[PBEsol] Ni3Ag6Sn2Bi (P3m1): N(E) within ~0.4 eV of EF = 0.424 states/eV per atom
[r2SCAN] Sn7C7Si2 (P3m1): D_calc = 5.844 g/cm³, mean nearest-neighbor separation = 2.065 Å, cell length a = 3.606 Å, unit-cell parameter c = 24.51 Å, average of the 4 shortest interatomic distances from the C site = 2.125 Å
[r2SCAN] NbBiCa2O6 (C2/m), -3% [010] uniaxial strain: hole conductivity effective mass (directional harmonic mean) = 0.541 m₀, E_strain = 6.622 meV per atom, stress along the uniaxial loading direction (positive for tension) = -4.820 GPa
[r2SCAN] Ni3NbSi2 (C2/m): V/N = 12.4 Å³/atom
[PBEsol] SnPb4Se3Te2 (R3m), +1.5% (11-20) biaxial strain: E_strain = 3.797 meV per atom, mean in-plane stress σ∥ (positive = tensile) = 1.341 GPa
[HSE06] Ni3AuInBi (P-6m2), on the lattice of Ni3CuInBi: theoretical band gap = 0.00 eV
[rVV10] In5BiS2Te7 (Cm): D_calc = 6.059 g/cm³, mean nearest-neighbor separation = 2.831 Å, cell length a = 22.49 Å, b-axis length = 4.251 Å, unit-cell parameter c = 10.30 Å, lattice angle β of the conventional cell = 104.3 degrees
[r2SCAN] brownmillerite In2Sr2O5 (Ima2), -0.5% [010] uniaxial strain: E_strain = 0.186 meV per atom, stress along the uniaxial loading direction (positive for tension) = -0.634 GPa